{"formula": "Ni5AlSe2", "sg": "I4/mmm", "case": "+1.5% biaxial strain in the (001) plane", "xc": "r²SCAN+D3(BJ)", "optical reflectance for 589 nm light [%]": 56.97, "n(589 nm)": 2.766, "extinction coefficient at 589 nm": 3.395, "n(193 nm)": 1.696, "extinction coefficient at 193 nm": 1.532}
{"formula": "silver lithium titanium sulfide (Ag2Li2TiS4)", "sg": "No. 121", "case": "under uniaxial strain of -2% in the [001] direction", "xc": "hybrid DFT (HSE06)", "mean atomic volume [Å3/atom]": 21.2}
{"formula": "intermetallic TiCo6Al6", "sg": "No. 71", "case": "+1% biaxial strain parallel to (001)", "xc": "DFT (PBEsol)", "net magnetic moment μ [Bohr magnetons per atom]": 0.24}
{"formula": "B1 InN", "case": "-2.4% biaxial strain parallel to (001)", "xc": "GFN1-xTB (tight binding)", "E(ε) − E(0) [meV/atom]": 16.97, "mean in-plane stress σ∥ (positive = tensile) [GPa]": -8.674}